optB88-vdW run on TiWMoAl9 (Fmm2), neutral Al vacancy (next to 8 Al, 2 Mo and 2 Ti), 36-atom cell, from the pure elements (remark: doubtful: it includes the strain energy of another functional's geometry) finished: formation energy = 1.06 eV
vdW-DF2 run on tetragonal CuSc2Mg2 (No. 139), neutral Mg monovacancy, 25 atoms per supercell, pure elements as reference (remark: doubtful: it includes the strain energy of another functional's geometry) finished: formation energy = 1.15 eV
DFT (r2SCAN) run on FeCoP4 (P2/m), neutral Co vacancy, 24-atom cell, from the pure elements (remark: doubtful: it includes the strain energy of another functional's geometry) finished: formation energy = 3.49 eV
MACE-MPA-0 (machine-learned potential) run on triclinic Cu2Zr2P3 (No. 2), neutral Cu monovacancy (6-fold site), 28 atoms per supercell, pure elements as reference finished: formation energy = 0.40 eV
DFT (r2SCAN) run on Fe2ZrO5 (Cmcm), neutral O vacancy (next to 2 Fe and 2 Zr), 48-atom cell, from the pure elements (remark: doubtful: the run may have ended in a false, metastable or unconverged electronic or spin state) finished: formation energy = 5.58 eV
hybrid DFT (HSE06) run on trigonal Al3Ga3As4Sb2 (No. 156), neutral As-on-Sb antisite defect (next to 3 Al and 1 Ga), 48 atoms per supercell, pure elements as reference (remark: doubtful: it includes the strain energy of another functional's geometry) finished: formation energy = -0.86 eV
TM run on WMoSe2Te2, neutral W-on-Mo antisite in a sheet, 36-atom cell, from the pure elements (remark: doubtful: it includes the strain energy of another functional's geometry) finished: formation energy = 0.55 eV
SOGGA run on hexagonal Sn2RuZr6 (No. 189), neutral H interstitial defect, 27 atoms per supercell, pure elements as reference (remark: doubtful: it includes the strain energy of another functional's geometry) finished: formation energy = -0.87 eV
BEEF-vdW run on rhombohedral AuSr4N2I (No. 166), neutral Au monovacancy, 32 atoms per supercell, pure elements as reference (remark: doubtful: it includes the strain energy of another functional's geometry) finished: formation energy = 1.06 eV
hybrid DFT (HSE06) run on monoclinic HfY2MgO6 (No. 14), neutral O monovacancy (site 3 of 3), 40 atoms per supercell, pure elements as reference (remark: doubtful: it includes the strain energy of another functional's geometry) finished: formation energy = 6.85 eV
DFT (r2SCAN) run on tetragonal Ga10NiCe2 (No. 139), neutral Ga monovacancy (site 2 of 4), 26 atoms per supercell, pure elements as reference (remark: doubtful: it includes the strain energy of another functional's geometry) finished: formation energy = -0.09 eV
hybrid DFT (HSE06) run on tetragonal NiHfGe2 (No. 129), neutral Hf-on-Ni antisite defect, 32 atoms per supercell, pure elements as reference (remark: doubtful: it includes the strain energy of another functional's geometry) finished: formation energy = 1.10 eV
DFT-PBEsol run on cubic Cu4TiMg (No. 216), neutral Cu monovacancy, 24 atoms per supercell, pure elements as reference finished: formation energy = 1.43 eV
DFT (LDA) run on tetragonal Al5Pd (No. 140), neutral Pd monovacancy, Al-rich limit, 48-atom supercell (remark: doubtful: it includes the strain energy of another functional's geometry) finished: formation energy = 1.39 eV
DFT (LDA) run on Cd5S4Se (I-4), neutral S vacancy, 30-atom cell, from the pure elements (remark: doubtful: it includes the strain energy of another functional's geometry) finished: formation energy = 3.17 eV
r2SCAN+D3(BJ)-ATM run on orthorhombic Zn3Cd2MgTe6 (No. 25), neutral Te monovacancy (site 6 of 6), 24 atoms per supercell, pure elements as reference finished: formation energy = 2.89 eV
DFT-PBEsol run on orthorhombic GaCu3Hf2 (No. 69), neutral Hf-on-Cu antisite defect (site 2 of 2), 36 atoms per supercell, pure elements as reference finished: formation energy = 0.55 eV
r2SCAN+rVV10 run on orthorhombic Ti3WO8 (No. 25), neutral F interstitial defect, 24 atoms per supercell, pure elements as reference (remark: doubtful: it includes the strain energy of another functional's geometry) finished: formation energy = -3.86 eV
hybrid DFT (HSE06) run on IrRh2Al8 (P1), neutral Al vacancy (site 6 of 8), 33-atom cell, from the pure elements (remark: doubtful: it includes the strain energy of another functional's geometry) finished: formation energy = 1.35 eV
WC run on trigonal Sn2Si9C (No. 156), neutral Si self-interstitial, 36 atoms per supercell, pure elements as reference (remark: doubtful: it includes the strain energy of another functional's geometry) finished: formation energy = 2.05 eV
hybrid DFT (HSE06) run on orthorhombic Zn3S2Te (No. 44), neutral S-on-Te antisite defect, 30 atoms per supercell, pure elements as reference finished: formation energy = -0.73 eV
DFT-PBEsol run on orthorhombic Cu2RbBr3 (No. 63), neutral Cu monovacancy, 24 atoms per supercell, pure elements as reference finished: formation energy = -0.01 eV
DFT (r2SCAN) run on triclinic Al2InB2As5 (No. 1), neutral B monovacancy (site 1 of 2), 30 atoms per supercell, pure elements as reference (remark: doubtful) finished: formation energy = 1.51 eV
hybrid DFT (HSE06) run on K2H2MnOF5 (P21/m), neutral Mn interstitial, 44-atom cell, from the pure elements (remark: not the ground state; doubtful: it includes the strain energy of another functional's geometry) finished: formation energy = -0.72 eV